r²SCAN+D3(BJ) gives Cs3SrPb2Cl9 (space group P-3m1) (remark: doubtful: it includes the strain energy of another functional's geometry) an excess enthalpy over a mechanical mixture of Pm-3m CsPbCl3 and Pm-3m CsSrCl3 of 5.118 meV/atom.